{"formula": "Si₇Ge₃Sn₄", "sg": "P1", "case": "neutral vacant Ge site (next to 3 Si and 1 Sn), 28-atom cell, from the pure elements", "xc": "HSE06", "remark": "doubtful: it includes the strain energy of another functional's geometry", "E_form [eV]": 1.44}
{"formula": "Cd2Hg3STe4", "sg": "Cm", "case": "neutral Cd vacancy (next to 3 S and 1 Te), 30-atom cell, from the pure elements", "xc": "PET-MAD-S 1.6 (machine-learned potential)", "E_form [eV]": 2.59}
{"formula": "Ga6Te3Se2S", "sg": "Cm", "case": "neutral Se vacancy (site 2 of 2), 36-atom cell, from the pure elements", "xc": "r²SCAN+D3(BJ)", "E_form [eV]": 3.41}
{"formula": "Al₅InSb₆", "sg": "Pm", "case": "neutral vacant Sb site (site 6 of 6), 48-atom cell, from the pure elements", "xc": "r2SCAN", "E_form [eV]": 4.18}
{"formula": "Cu₃SrO₄", "sg": "Cmmm", "case": "neutral vacant Sr site, 32-atom cell, from the pure elements", "xc": "r²SCAN+D3(BJ)", "remark": "doubtful: it includes the strain energy of another functional's geometry", "E_form [eV]": 7.56}
{"formula": "Sr4CaS5", "sg": "I4/mmm", "case": "neutral S vacancy (next to 4 Ca and 2 Sr), 30-atom cell, from the pure elements", "xc": "MACE-MPA-0 (machine-learned potential)", "E_form [eV]": 4.65}
{"formula": "Cu₈WTi₇", "sg": "Amm2", "case": "neutral vacant Ti site (site 5 of 5), 32-atom cell, from the pure elements", "xc": "r2SCAN", "E_form [eV]": 2.79}
{"formula": "Cd3Hg3S5Se", "sg": "P1", "case": "neutral S interstitial, 36-atom cell, from the pure elements", "xc": "PET-MAD-S 1.6+D3(BJ) (machine-learned potential)", "E_form [eV]": 1.17}
{"formula": "PtPdAgAl", "sg": "P4mm", "case": "neutral Pt-on-Al antisite, 32-atom cell, from the pure elements", "xc": "PBEsol", "E_form [eV]": 2.23}
{"formula": "Sc₂K₂As₂O", "sg": "I4/mmm", "case": "neutral As interstitial, 35-atom cell, from the pure elements", "xc": "HSE06", "remark": "doubtful: it includes the strain energy of another functional's geometry", "E_form [eV]": 2.40}
{"formula": "Co₇Hf₄Ge₃Si₃", "sg": "R3m", "case": "neutral Co on the Ge site, 34-atom cell, from the pure elements", "xc": "SevenNet-0 (machine-learned potential)", "E_form [eV]": 0.99}
{"formula": "α-cristobalite GeO₂", "case": "neutral O interstitial, 24-atom cell, O-rich", "xc": "PBEsol", "E_form [eV]": 1.65}
{"formula": "BiLi₂NaBr₆", "sg": "R3", "case": "neutral vacant Br site (site 2 of 2), 40-atom cell, from the pure elements", "xc": "HSE06", "remark": "doubtful: it includes the strain energy of another functional's geometry", "E_form [eV]": 2.38}
{"formula": "Al2PAs", "sg": "C2/m", "case": "neutral As vacancy, 32-atom cell, from the pure elements", "xc": "LDA", "remark": "doubtful: it includes the strain energy of another functional's geometry", "E_form [eV]": 1.49}
{"formula": "Au4AgCu2Sn5", "sg": "P3m1", "case": "neutral Au vacancy (site 2 of 4), 36-atom cell, from the pure elements", "xc": "optPBE-vdW", "remark": "doubtful: it includes the strain energy of another functional's geometry", "E_form [eV]": 0.18}
{"formula": "CrTiC", "sg": "R3m", "case": "neutral vacant C site, 36-atom cell, from the pure elements", "xc": "BLYP", "remark": "doubtful: it includes the strain energy of another functional's geometry", "E_form [eV]": 1.62}
{"formula": "Al₃AuCa₃Ge₂", "sg": "P31m", "case": "neutral Ge on the Al site, 27-atom cell, from the pure elements", "xc": "r²SCAN+SOC", "remark": "doubtful: it includes the strain energy of another functional's geometry", "E_form [eV]": 0.70}
{"formula": "Al₂RuHf₆", "sg": "P-62m", "case": "neutral Ru on the Hf site (13-fold site), 27-atom cell, from the pure elements", "xc": "PBEsol", "E_form [eV]": 0.49}
{"formula": "Sn₃Nb₂Zr₃", "sg": "P6₃/mcm", "case": "neutral vacant Nb site, 32-atom cell, from the pure elements", "xc": "HSE06", "remark": "doubtful: it includes the strain energy of another functional's geometry", "E_form [eV]": 1.95}
{"formula": "Ti2Ni3Cu3", "sg": "R32", "case": "neutral B interstitial, 32-atom cell, from the pure elements", "xc": "r2SCAN", "E_form [eV]": 0.74}
{"formula": "SnGe₇Se₇Te", "sg": "Pmm2", "case": "neutral Se interstitial, 32-atom cell, from the pure elements", "xc": "HSE06", "remark": "doubtful: it includes the strain energy of another functional's geometry", "E_form [eV]": 1.80}
{"formula": "ZrPtIn", "sg": "F-43m", "case": "neutral Pt vacancy, 24-atom cell, from the pure elements", "xc": "vdW-DF-C09", "remark": "doubtful: it includes the strain energy of another functional's geometry", "E_form [eV]": 3.05}
{"formula": "Tl₃AgTe₂", "sg": "P2₁/c", "case": "neutral Te on the Tl site (8-fold site), 24-atom cell, from the pure elements", "xc": "AM05", "remark": "doubtful: it includes the strain energy of another functional's geometry", "E_form [eV]": 1.05}
{"formula": "ZnB₂CrO₆", "sg": "R-3", "case": "neutral vacant B site, 40-atom cell, from the pure elements", "xc": "HSE06", "remark": "doubtful: it includes the strain energy of another functional's geometry", "E_form [eV]": 7.89}
{"formula": "Rh7Ga", "sg": "Fm-3m", "case": "neutral Ga vacancy, 32-atom cell, Ga-rich", "xc": "r2SCAN", "E_form [eV]": 3.19}
{"formula": "Y₃SeS₂", "sg": "P-3m1", "case": "neutral vacant Se site, 24-atom cell, from the pure elements", "xc": "MACE-MPA-0 (machine-learned potential)", "E_form [eV]": 3.63}
{"formula": "MgV2P2O10", "sg": "C2/m", "case": "neutral O vacancy (site 1 of 4), 30-atom cell, from the pure elements", "xc": "PBEsol", "E_form [eV]": 4.34}
{"formula": "HfTa2Si2", "sg": "P4/mbm", "case": "neutral Si-on-Hf antisite, 40-atom cell, from the pure elements", "xc": "r2SCAN", "E_form [eV]": 3.27}
{"formula": "HfNiCuIn", "sg": "P-3m1", "case": "neutral Cu-on-Ni antisite, 32-atom cell, from the pure elements", "xc": "HSE06", "remark": "doubtful: it includes the strain energy of another functional's geometry", "E_form [eV]": 0.43}
{"formula": "La4Cu4O4SSe3", "sg": "P4mm", "case": "neutral Se vacancy (site 2 of 2), 32-atom cell, from the pure elements", "xc": "HSE06", "E_form [eV]": 3.14}
{"formula": "GaHf₂C", "sg": "R-3m", "case": "neutral vacant Hf site, 28-atom cell, from the pure elements", "xc": "r²SCAN+SOC", "remark": "doubtful: it includes the strain energy of another functional's geometry", "E_form [eV]": 5.15}
{"formula": "Sc5Sn2Sb", "sg": "I4/mcm", "case": "neutral Sb-on-Sn antisite, 32-atom cell, from the pure elements", "xc": "r2SCAN", "E_form [eV]": -0.57}